DFT results

Within HSE06 ΔSCF on r2SCAN+rVV10 geometries, a surface Zn atom (bonded to 4 O, and to F of the adsorbate; 1.3 Å below the adsorbate-free surface's top heavy atom) beside reacted F2 (split into F (on Ga and Zn) and F (on Ga)) on a-InGaZnO4 functionalized with OH at 6.9 groups/nm² (areal coverage of 0.86 per square nanometer) (remark: its lab check passed, but had no case like this; one small patch, and a learned potential made the glass; the surface is metastable, as it has a lower form; other products may be lower) is found to have a Zn 2p3/2 relative binding energy (substrate line set to zero) of 0.36 eV.

Within HSE06, an oxygen-site vacancy in monoclinic hafnia (charge -1, spin 1/2, on the O site with 4 Hf at a mean 2.20 Å, about C1 symmetry, nucleus: O with 4 Hf at 2.12 to 2.24 Å, 3.91 Å from the atom with the most spin) is found to have a ¹⁷O principal hyperfine coupling constant (smallest in magnitude) of -0.20 MHz, a ¹⁷O HFC principal value Aii (second largest in magnitude) of -0.51 MHz, a ¹⁷O principal hyperfine coupling constant (largest in magnitude) of -12.4 MHz and a core contribution to the ¹⁷O Fermi contact term of 2.50 MHz.

the aqueous hydrolysis of the silicon model compound SiH2(OH)-SiH2OH at the Si-Si bond (3 additional explicit water molecules, pure water, associative mechanism) was studied in DLPNO-CCSD(T)/CBS//B3LYP-D4 plus ωB97M-V/SMD solvation (remark: this method missed its lab check; the change with temperature is unreliable), where its log10 of the pseudo-first-order Eyring rate constant per bond in s⁻¹ at 80 °C in pure water equals -7.0 and its log10 of the pseudo-first-order Eyring rate constant per bond in s⁻¹ at 160 °C in pure water equals -4.9.

Within r2SCAN, a Zn atom (bonded to 4 O; 2.67 Å from the defect) at an O vacancy holding one H (charge +1; as H on metal; the missing O was bonded to 1 In and 2 Zn; nearest metals In at 1.8 Å, Zn at 2.1 Å, Zn at 2.7 Å, In at 3.6 Å and In at 3.6 Å) in amorphous oxide of In and Zn in the atomic ratio 5:1 (remark: such values missed their lab check; a learned potential made the glass) is found to have a C_Q (e²qQ/h) of ⁶⁷Zn of -25.2 MHz and an EFG asymmetry parameter η of 0.81.

Within HSE06 (partly with r2SCAN force constants) + T-matrix and Boltzmann transport, substitutional fluorine on the oxygen site in sapphire (aluminum oxide) (q = -1, F relaxed into a vacancy–F_i-like complex, phonon–electron scattering omitted, n_def = 1 × 10^20 cm^-3) (remark: the same calculation in r2SCAN missed its lab check on dopants that give free carriers; the defect's scattering is probably a little low) is found to have an avg. phonon-defect relaxation rate 1/τ_def (f = 2 THz) of 16 ns⁻¹, an avg. phonon-defect relaxation rate 1/τ_def (f = 3 THz) of 340 ns⁻¹, an avg. phonon-defect relaxation rate 1/τ_def (f = 4 THz) of 99 ns⁻¹, an avg. phonon-defect relaxation rate 1/τ_def (f = 6 THz) of 170 ns⁻¹, an avg. phonon-defect relaxation rate 1/τ_def (f = 8 THz) of 140 ns⁻¹ and an avg. phonon-defect relaxation rate 1/τ_def (f = 12 THz) of 170 ns⁻¹.

Within RPBE on rescaled rev-vdW-DF2 geometries, Rh(110) with one Rh atom 1.2 Å below the surface replaced by B (B moves off-site on relaxation) (remark: the same calculation in rev-vdW-DF2 missed its lab check on pure metals) is found to have an E_subst for B replacing Rh, with μ(B) = E(BH3, gas) − (3/2)E(H2, gas) and μ(Rh) = E(solid Rh) per atom of -0.80 eV and a ΔE_seg (this site minus the equivalent site at 5.2 Å depth) of -0.82 eV.

Substitutional germanium complexed with a cobalt interstitial defect in diamond cubic silicon (charge +1, spin 1, about C2v symmetry, nucleus: Co with 9 Si at 2.42 to 2.75 Å and 1 Ge at 2.77 Å, part of the defect and with the most spin) was studied in HSE06 (remark: transition-metal guests' couplings missed their lab check; the orbital term is left out, and may be large), where its ⁵⁹Co isotropic hyperfine parameter a equals -123 MHz and its anisotropic ⁵⁹Co hyperfine parameter b (A∥ = a + 2b) equals 0.80 MHz.

Si-doped polar orthorhombic (Pca2_1) HfO2 with Si on 3.12% of the cation sites and uncompensated vacancies on 1.56% of the O sites (0 GPa, one Hf31SiO63 quasirandom supercell, spatially uniform +P to −P switching, cross-plane oxygen motion through Pbcm) was studied in r2SCAN (remark: not checked against measurements), where its polarisation switching barrier equals 186.1 meV per formula unit, its energy of the polarization-reversed state with respect to the starting state, for a fixed dopant arrangement equals 4.8 meV per formula unit and its spontaneous polarisation along c, taken as half the switched charge equals 74.4 μC cm⁻².

Within LAK + Boltzmann transport with a constant relaxation time, LaRh3Ga2 (space group P6/mmm) (r2SCAN structure) (remark: the same calculation in r2SCAN missed its lab check on Hall coefficients for a constant mean free path; may not be converged; so anisotropic that a polycrystal's value can lie far from the mean) is found to have an ordinary RH at 295 K (H ∥ a, low-field limit, negative if electron-like) of -0.205 ×10⁻¹⁰ m³/C, a low-field ordinary Hall coefficient RH at 295 K for B ∥ c of 11.3 ×10⁻¹⁰ m³/C and an orientationally averaged weak-field ordinary Hall coefficient at 295 K of 3.65 ×10⁻¹⁰ m³/C.

Within transition-state theory on optB88-vdW//r2SCAN+rVV10, tetraisopropoxohafnium adsorbed on a full inhibitor layer of acetic acid (bound by AcOH + OH* → C2H3O2* + H2O; 3.4 per nm²), less one molecule per cell, on amorphous SiO2 with 4.1 OH per 100 Å² of surface (1.45 nm² surface unit cell, gas-phase pressure of 10 Pa) (remark: not checked against measurements; one patch of a glass that a learned potential made; the slab has a lower form; with estimated vibrations) is found to have a log₁₀ of the equilibrium fractional surface coverage of the undissociated molecule at 250 °C, reactions excluded of 0.0.

the surface reaction CF2_ads → CF_ads + F_ads on Ru(0001) with 3.9 × 10¹⁴ cm⁻² of preadsorbed C (supercell area of 1.02 nm²) was studied in rev-vdW-DF2 (remark: not checked against measurements; the search may have missed a lower arrangement of the layer), where its ΔrE for separately adsorbed species equals -0.61 eV.

Within r2SCAN-D4/SMD//B3LYP-D4, the aqueous cleavage of the Si-O bond of Si(OSi(OH)3)2(OH)-OSi(OH)3 (a cluster model of SiO2) by water (3 additional explicit water molecules, pure water, associative mechanism) (remark: this method missed its lab check; in ωB97M-V/SMD it lies below a neighboring minimum, so is no barrier from that side) is found to have a ΔG at 25 °C from the separated reactants to the first transition state (Si–O bond formation with hydrogen transfer) of 58.2 kJ mol⁻¹.

a freestanding HfO2 membrane with (001) faces and 6 cation layers, derived from the polar oIII polymorph (Pca2_1) (polar axis [001], (1×2) surface cell of 52 Å² with 2 × (OH⁻ adsorbed on the P+ surface, H⁺ on the P− surface) and 2 Lu_Hf + 1 V_O, dopants at the slab center) was studied in r2SCAN on r2SCAN+rVV10 geometries (remark: not checked against measurements), where its solution energy (taking up bixbyite Lu2O3 and giving off monoclinic HfO2) equals -0.136 eV per Lu.

the second intermediate in the aqueous oxidation of the Si-H bond of Si(GeH3)(SiH3)(OH)-H (a cluster model of SiGe) by peracetic acid (3 further explicit waters, etchant at 1 mol/L, multistep oxidation; at this point: adduct) was studied in B3LYP-D4/C-PCM, where its Si(central)–H(leaving) bond length equals 1.478 Å.

the gas-phase dissociation ZnCl(StBu)⁻ → Zn(StBu) + Cl⁻ was studied in ωB97M-V//ωB97X-D3(BJ) (remark: not checked against measurements), where its dissociation energy at 0 K equals 1.78 eV.

Within r2SCAN+rVV10, Pt substitution at Mo paired with a neighbouring H adatom, free-standing 2D 2H-MoS2 (remark: not checked against measurements) is found to have a formation energy when neutral (from fcc Pt, H2 gas and bcc Mo) of 4.41 eV.

Within ωB97M-V//ωB97X-D3(BJ), the gas-phase dissociation BMe3(NCMe) → BMe3 + MeCN (NCMe: acetonitrile) (remark: not checked against measurements) is found to have a bond dissociation energy at 0 K of 0.09 eV.

Within ωB97X-D3(BJ), gaseous InMe2(iPr) (name: isopropyldimethylindium) is found to have a shortest central atom–ligand distance d(In–C) of 2.154 Å, a longest In(center)–C(ligand) distance of 2.168 Å, a smallest angle between two In–C bonds at the same In atom of 119 degrees and a largest C–In–C bond angle of 121 degrees.

Within LDA on r2SCAN geometries, 1/2[1-10](111) slip in cubic platinum dialuminide (space group #225) (narrowly spaced planes, interplanar spacing 0.85 Å) (remark: not checked against measurements) is found to have an unstable SFE with out-of-plane relaxation only of 2355 mJ/m².

CHOH(a) → HCO(a) + H(a) on the Si-terminated (111) face of TiSi2, Strukturbericht C54 was studied in harmonic transition-state theory on RPBE//rev-vdW-DF2, where its base-10 logarithm of the forward reaction rate constant in s⁻¹ at 200 °C equals 9.0, its base-10 logarithm of the forward reaction rate constant in s⁻¹ at 300 °C equals 9.7, its base-10 logarithm of the forward reaction rate constant in s⁻¹ at 400 °C equals 10.2 and its log10 of the site-normalized backward rate constant in s⁻¹ at unit coverages, 300 °C equals 3.4.

Be on Ga's site in zinc-blende GaAs (space group F-43m) (charge -1, no free-carrier scattering, 1e20 defects/cm³) was studied in PBEsol (partly with r2SCAN force constants) + T-matrix and Boltzmann transport (remark: the same calculation in r2SCAN missed its lab check on dopants that give free carriers; the defect's scattering is probably a little low), where its phonon thermal conductivity at 300 K with mean free paths limited to 20 nm by boundary scattering equals 5.29 W/mK, its phonon thermal conductivity at 300 K with mean free paths limited to 100 nm by boundary scattering equals 10.9 W/mK and its phonon thermal conductivity at 300 K with mean free paths limited to 1000 nm by boundary scattering equals 20.3 W/mK.

CHNH dissociation into CH and NH on the Si-terminated (011) surface of MnP-type RhSi (lattice axes b < a < c) was studied in harmonic transition-state theory on r2SCAN+rVV10//rev-vdW-DF2 (remark: the same calculation in rev-vdW-DF2 missed its lab check on barriers), where its base-10 logarithm of the forward reaction rate constant in s⁻¹ at 200 °C equals -6.0, its base-10 logarithm of the forward reaction rate constant in s⁻¹ at 300 °C equals -2.6, its base-10 logarithm of the forward reaction rate constant in s⁻¹ at 400 °C equals -0.3 and its log10 of the site-normalized backward rate constant in s⁻¹ at unit coverages, 300 °C equals 8.0.

Within HSE06, substitutional tantalum on the aluminum site in CuAu-ordered AlGaAs2 (ordered structure, atoms exchanged with the bulk elements) (remark: a hybrid suits this metal reservoir poorly; not checked against measurements) is found to have a defect formation energy at mid-gap of 2.73 eV, a most stable charge state with the Fermi level at midgap of 0.00 e, a defect formation energy at the valence band maximum (q = +2) of 1.62 eV, a defect formation energy at the valence band maximum (q = +1) of 1.90 eV and a defect formation energy at the valence band maximum (q = 0) of 2.73 eV.

enol-form Hacac on the clean Pt(111) surface (coverage 0.94 × 10¹⁴ cm⁻², molecular state) was studied in r2SCAN+rVV10, where its net atoms-in-molecules (Bader) charge on the adsorbate equals -0.04 e and its change in work function on adsorption (ΔΦ) equals -1.11 eV.

[Cu(H2O)6]²⁺ + CH4N2O ⇌ [Cu(CH4N2O)(H2O)5]²⁺ + H2O in water (ligand, in any protonation state: urea) was studied in r2SCAN-D4/SMD//B3LYP-D4 with no outer waters (remark: the same calculation in ωB97M-V/SMD missed its lab check; the method's mean absolute error on like measurements is 8.8 log units), where its log K for binding at 25 °C equals 3.1.

the aqueous reaction H3PO4 + In(OH)2(NHIn(OH)2(H2O))(H2O) → P(O)(OH)2(OIn(OH)2(H2O)) + In(OH)2(NH2)(H2O) (1 M undissociated species in pure water, implicit solvent only) was studied in r2SCAN-D4/SMD//B3LYP-D4 (remark: checked against only a few measurements), where its Gibbs free energy of reaction at 25 °C equals -48.0 kJ mol⁻¹.

the third intermediate in the aqueous cleavage of the Si-O bond of SiF3-OSiF3 (a cluster model of SiO2) by HF2⁻ (3 further explicit waters, etchant at 1 mol/L, associative path; at this point: adduct) was studied in B3LYP-D4/C-PCM, where its Si(central)–O(leaving) bond length equals 1.667 Å.

Within r2SCAN+rVV10 + spin-orbit coupling, W on Zr's site in free-standing monolayer 1T-ZrS2 (remark: such values missed their lab check) is found to have a (2+/+) charge transition level above the VBM of 0.23 eV, a (2+/+) charge transition level below the CBM of 1.26 eV, an ε(+2/+1) − E_vac of -6.53 eV, a (+/0) charge transition level above the VBM of 0.68 eV, a (+/0) charge transition level below the CBM of 0.81 eV and an ε(+1/0) − E_vac of -6.07 eV.

an isolated pair of neutral C and Tl atoms (lowest electronic state found, classical scattering by the repulsive part of the potential, by centre-of-mass energy) was studied in scalar-relativistic PBE0 (remark: not checked against measurements), where its σMT(E = 100 eV) equals 2.93 Å², its σMT(E = 300 eV) equals 1.73 Å², its σMT(E = 1000 eV) equals 0.870 Å² and its σMT(E = 3000 eV) equals 0.403 Å².

an intermediate of the gas-phase ligand exchange Ir(acac)(cod) + Si2H6 → IrH(cod) + CH3C(O)CHC(CH3)OSiH2SiH3 (singlet, whose only reacting bonds are the old Ir-O and the new Ir-H; acac: acetylacetonate, cod: 1,5-cyclooctadiene) was studied in ωB97X-D3(BJ), where its interatomic distance R(Ir-O) for the bond cleaved during the reaction equals 2.07 Å, its Mayer bond order (MBO) of the Ir–O bond cleaved during the reaction equals 0.77, its interatomic distance R(Si-H) for the bond cleaved during the reaction equals 2.57 Å, its Mayer bond order (MBO) of the Si–H bond cleaved during the reaction equals 0.07, its separation of the iridium and hydrogen atoms between which the reaction forms a bond equals 1.57 Å and its Mayer bond order for the iridium–hydrogen bond established in the course of the reaction equals 0.85.

Within HSE06, an O vacancy with added F near the interface of amorphous SiO2 on amorphous InGaZnO4 (model 2) (1.2 Å into the amorphous InGaZnO4 from interface 1) (remark: one site in one model; not checked against measurements) is found to have a F binding energy at fixed charge state q = +1 (free-atom reference, positive = bound) of 5.88 eV.

Si-substituted InGaZnO4 (R3m, 25% of the Zn sublattice, 3.1×10²¹ cm⁻³) (crystal with separate Ga and Zn layers, neutral dopants in a periodic supercell, undoped r2SCAN lattice parameters, without SOC) was studied in TASK on r2SCAN geometries (remark: the same calculation in HSE06 missed its lab check), where its theoretical carrier-induced bandgap shift at matched electron density (undoped host, uniform neutralising background) equals -0.173 eV, its optical band gap widening (undoped host, same electron concentration, jellium background) equals 2.518 eV, its m*e,opt of the undoped host at matched carrier density with jellium compensation equals 0.762 m₀ and its unscreened plasma energy ħω_p of the undoped host at the same electron density in jellium equals 3.33 eV.